DFT results

r2SCAN+rVV10 gives the etch step (*CH2)2(*O)SiF + HF(g) + NH3(g) → (*CH2)(*O)SiF2 + *CH3 + NH3(g) (HF breaking the Si-C back bond, with NH3 as the proton's relay; CH2 in place of two of the site's O neighbours) on hydroxylated (101) surface of α-cristobalite SiO2 with 4.9 single silanol groups nm⁻² (surface area of 1.63 nm² per cell) (remark: not checked against measurements; a proton is already shared or passed in the adsorbed state) a ΔE_co-ads of the two molecules prior to reaction (negative means binding) of -1.62 eV. r2SCAN+rVV10 predicts that the etch step (*N)2(*NH)Si(OCH3) + HF(g) + H2O(g) → (*N)2(*NH)SiF + CH3OH(g) + H2O(g) (HF replacing OCH3, with H2O as the proton's relay) on β-Si3N4(0001) slab capped with 6.0 NH2/nm² and 6.0 NH/nm² (simulation cell of 1.50 nm²) (remark: not checked against measurements; a proton is already shared or passed in the adsorbed state) has a pre-reaction coadsorption energy of the two molecules (negative values indicate binding) of -1.46 eV.